Calculated properties

* Li4TcO5 (I4/m, no. 87): DFT-HSE06 heat of formation -1.79 eV/atom